Calculations on Y2C3N6 (C2/m) with SevenNet-0 (machine-learned potential) (remark: without LO-TO splitting) yield a top optical phonon of 2135 cm-1.
Calculations on SiGeO4 (P1) (at 6 GPa) with DFT (PBEsol) (remark: without LO-TO splitting) yield a top optical phonon of 1090 cm-1.
Calculations on MoPt2Au2 (P-3m1) (+2% uniaxial strain along [1-100]) with MACE-MPA-0 (machine-learned potential) (remark: without LO-TO splitting) yield a top optical phonon of 158 cm-1.
Calculations on intermetallic LaCu2Zn2 (I4/mmm) (+3% biaxial strain in the (110) plane) with PET-OMAD-S (machine-learned potential) (remark: without LO-TO splitting) yield a top optical phonon of 178 cm-1.